Simulation summary

1. tetragonal Pd2Cu5Au (space group I4/mmm, no. 139): r²SCAN energy of formation -0.09 eV per atom
2. monoclinic RbKMnSe2S (space group C2/m, no. 12): r2SCAN+rVV10 energy of formation -1.05 eV per atom
3. Rb5As2Br2 (space group Cmce): r2SCAN+rVV10 energy of formation -1.17 eV per atom
4. tetragonal Ba2RhPtN (space group P4/mmm, no. 123): r2SCAN+rVV10 energy of formation -0.65 eV per atom
5. Ca5Au6Zn (space group Immm): r²SCAN energy of formation -0.71 eV per atom
6. Li6H4O (space group Cmcm): r²SCAN energy of formation -0.83 eV per atom
7. Cs2PbBi (space group Pbcm): r2SCAN+rVV10 energy of formation -0.52 eV per atom
8. tetragonal Ca2CuO2F2 (space group I4/mmm, no. 139): r²SCAN energy of formation -2.96 eV per atom
9. monoclinic Li2Tl3NpSe6 (space group C2/m, no. 12): r2SCAN+rVV10 energy of formation -0.85 eV per atom
10. monoclinic Ba5InBr5 (space group C2/m, no. 12): r2SCAN+rVV10 energy of formation -1.80 eV per atom
11. rhombohedral Cs2NaSc3F12 (space group R-3m, no. 166): r²SCAN energy of formation -3.87 eV per atom
12. rhombohedral Sc4Ni3Ga (space group R-3m, no. 166): r²SCAN energy of formation -0.51 eV per atom